Simulation summary

crystal & functional & remark & ΔE for moving the solute from its most stable bulk Cu site to the segregation site (negative = downhill) [eV] \\
\hline
In diffusion along the Σ5(210)[001] STGB in fcc Cu & r²SCAN & this method missed its lab check & -0.91 \\